We ran WC on Ni6InAs (space group P4/mmm) (+2.4% biaxial strain in the (100) plane, other dimensions held) (remark: doubtful) and found that its density of states within about 0.2 eV of the Fermi level is 0.628 states/eV per atom.

When PdO$_{2}$ (space group No. 141) is calculated with DFT (PBE), the density of states within about 0.2 eV of the Fermi level is 0.558 states/eV per atom and the energy relative to the rutile structure is 122.6 meV/atom.

When Ni8CAs (space group P4/mmm) is calculated with DFT (r2SCAN), the density of states within about 0.2 eV of the Fermi level is 1.085 states/eV per atom, the spin polarisation near the Fermi level is -36.88 % and the largest spin moment on one atom is 0.957 μB.

When SnV2CGe2 (space group I-4m2) (on the lattice of SnSi2CGe2) is calculated with r2SCAN+rVV10, the density of states within about 0.2 eV of the Fermi level is 0.760 states/eV per atom.

When MnIrAl$_{2}$ (space group No. 123) is calculated with DFT (PBE), the density of states within about 0.2 eV of the Fermi level is 0.497 states/eV per atom, the mean Fermi velocity is 4.159 10⁵ m/s, the spin polarisation near the Fermi level is -70.51 % and the largest spin moment on one atom is 1.875 μB.

When Co$_{5}$Ge$_{2}$Si$_{3}$ (space group No. 123) (P = 8 GPa) is calculated with rev-vdW-DF2, the density of states within about 0.2 eV of the Fermi level is 0.665 states/eV per atom, the spin polarisation near the Fermi level is -25.30 % and the largest spin moment on one atom is 0.486 μB.

We ran DFT (PBE) on MnFe$_{4}$Co$_{3}$ (space group No. 6) (uniaxial strain ∥ [001]: -1%) and found that its density of states within about 0.2 eV of the Fermi level is 0.873 states/eV per atom, its spin polarisation near the Fermi level is 3.80 % and its largest spin moment on one atom is 2.576 μB.

We ran DFT (PBEsol) on In$_{2}$AuGaP$_{4}$ (space group No. 25) ((100) in-plane biaxial strain of -2.4%) and found that its density of states within about 0.2 eV of the Fermi level is 0.363 states/eV per atom, its energy relative to the unstrained cell is 10.56 meV/atom and its mean in-plane stress, positive in tension is -2.844 GPa.